Computed values

[rev-vdW-DF2] the reaction MoO2I2* + Si(CH3)3* → MoO2I* + SiI(CH3)3* on Mo(110): dTS(Mo-I), breaking bond = 3.39 Å, dTS(I-Si), forming bond = 2.88 Å, modulus of the imaginary harmonic frequency of the transition structure on a rigid slab = 101 1/cm, total net Bader charge of the adsorbed species in the TS geometry = -2.08 e, zero-point energy correction to the forward activation energy = 0.00 eV
[r²SCAN-D4/SMD//B3LYP-D4 with no outer waters] the aqueous equilibrium [Co(H2O2)(O2)(H2O)4]⁺ + HO2⁻ ⇌ [Co(HO2)(H2O2)(O2)(H2O)3] + H2O, ligand, in any protonation state: peroxide (remark: the same calculation in ωB97M-V/SMD missed its lab check; the method's mean absolute error on like measurements is 8.8 log units; a ligand is largely a radical, so the oxidation state is only formal): common logarithm of the equilibrium binding constant at 25 °C = 13.2
[r²SCAN+rVV10//rev-vdW-DF2] the reaction CH3NC(CH3)NC* + O* → CH2NC(CH3)NC* + OH* on Ir(111) (remark: not checked against measurements): surface reaction energy ΔE, each adsorbate in its own cell = -0.19 eV
[rev-vdW-DF2//r²SCAN+rVV10] CO on clean anatase TiO2(101), adsorbed without dissociation, 0.86/nm²: ΔE_ads (negative means binding) = -0.43 eV
[r²SCAN+rVV10//rev-vdW-DF2] Al(CH3)2Cl adsorbed on Al/Co-terminated CoAl(110) precovered with 1.9 (EtCp) per nm², in-plane cell area 1.6 nm² (remark: the same calculation in rev-vdW-DF2 missed its lab check on clean surfaces; the program warned about an electronic state; it may split as it lands; the slab's lower magnetic state isn't used): binding energy to the surface (negative if bound) = -1.83 eV
[r²SCAN ΔSCF on r²SCAN+rVV10 geometries] bare NiSi(010), in the setting Pnma, whose b is the shortest axis, Cl atom (in Cl3OW; bonded to W) of reacted WOCl4 (split into Cl3OW (on Ni and Si) and Cl (on Si)), coverage 0.89 per nm² (remark: not checked against measurements; the thin slab distorts; the surface is metastable, as it has a lower form; other products may be lower): chemical shift of the chlorine 2p3/2 binding energy relative to chlorine bonded to tungsten in WOCl4 vapour, corrected by adding the work function of the adsorbate-free surface = -2.84 eV, initial-state term of ΔEB(Cl 2p3/2) relative to Cl attached to W in WOCl4 gas, after adding the work function Φ of the adsorbate-free surface = -0.54 eV, Cl 2p3/2 final-state shift (screening part only) vs. W-bonded Cl in WOCl4(g), after adding the adsorbate-free surface work function = -2.30 eV
[LAK on r²SCAN geometries] amorphous oxide with a metal composition of In:Ga:Zn = 3:2:1, In atom (bonded to 6 O at 2.08 to 2.45 Å), no defects, quench #1 (remark: such values missed their lab check, which had only other elements; a learned potential made the glass): indium-115 quadrupolar coupling C_Q = 118 MHz
[PBEsol ΔSCF on r²SCAN+rVV10 geometries] bare RuAl(110), Cl atom (bonded to W, and to Ru of the surface; Cl-W 2.42 Å, Cl-surface Ru 2.44 Å) of intact adsorbed WOCl4, coverage 1.00 per nm² (remark: not checked against measurements; at best metastable, as a reacted form is lower): chemical shift of the chlorine 2p3/2 binding energy relative to chlorine bonded to tungsten in WOCl4 vapour, corrected by adding the work function of the adsorbate-free surface = -2.53 eV
[r²SCAN] wurtzite GaN doped with 12.5% B on the cation sites, 0 GPa, Ga42B6N48 quasirandom supercell, single configuration (remark: not checked against measurements): clamped static relative permittivity perpendicular to the c axis = 10.04, clamped static relative permittivity along the c axis = 11.85
[HISS] InGaZnO4 (space group P2/m), Tc on Ga's site, with its cations ordered, net spin 1 μB at charge +3 and 2 μB at charge +2 (remark: this method missed its lab check): (3+/2+) defect level above the top of the valence band = 0.53 eV, (3+/2+) defect level below the bottom of the conduction band = 3.51 eV
[HSE06 on r²SCAN geometries] SiC (silicon carbide) (space group P63mc), interstitial H at the threading edge (a-type) dislocation, 4H crystal, dislocation running along [0001], b = 1/3⟨11-20⟩, plane of glide (1-100), energetically preferred core of those found, line coverage of one defect per 10.1 Å (remark: the same calculation in r2SCAN missed its lab check in Si; may not be converged with the cell's size; a better reconstructed core would probably bind less): defect–dislocation interaction energy, attraction counted as positive, Fermi energy 0.97 eV above the valence band edge = 3.29 eV, defect–dislocation interaction energy, attraction counted as positive, Fermi energy 1.89 eV above the valence band edge = 4.08 eV
[r²SCAN+rVV10] sulfur atom replacing selenium in a free-standing 2H-MoSe2 monolayer (remark: a lower bound, as the guest's own compounds aren't counted; not checked against measurements): E_f(q = 0), Mo-rich, μ_S = μ(α-S) = -1.39 eV, E_f(q = 0), Se-rich, μ_S = μ(α-S) = -0.36 eV
[scalar-relativistic r²SCAN] isolated neutral Sr–Ru diatomic system, lowest-lying state found, central collision (b = 0), energy in the centre-of-mass frame (remark: not checked against measurements): closest-approach distance at 1000 eV = 0.660 Å, closest-approach distance at 3000 eV = 0.4697 Å
[B2GP-PLYP-D3(BJ)//ωB97X-D3(BJ)] gas-phase ion-pair formation e⁻ + YMeCl2 → YCl2⁺ + CH3⁻ + e⁻ (remark: not checked against measurements): thermodynamic threshold energy at 0 K = 9.46 eV
[HSE06 on r²SCAN+rVV10 geometries] a bilayer of α-In2Se3 (fourfold side down) on α-In2Se3 (fourfold side up) in AcBbA BcCaB stacking, at +2% biaxial strain, sites lettered from the bottom, anions in capitals (remark: not checked against measurements; a layer's own planes slip at some shifts, so it may keep its form only by symmetry): valence-band maximum (VBM) aligned to the vacuum above the slab (at a fraction 0.35 of the Γ→M line) = -7.046 eV, fraction of the VBM state localized on layer 1 from the bottom = 96 %, fraction of the VBM state localized on layer 2 from the bottom = 4 %, EC(Γ) − E_vac,top = -5.851 eV, CBM weight on layer 1 from the bottom = 47 %, CBM weight on layer 2 from the bottom = 53 %
[HSE06 on r²SCAN geometries] interstitial Ru in amorphous BN with sp²-hybridized bonding, ground-state site in each structural model, averaged over models (remark: not checked against measurements; the glass is a bond-switching model): (0/1−) defect level above the top of the valence band = 2.39 eV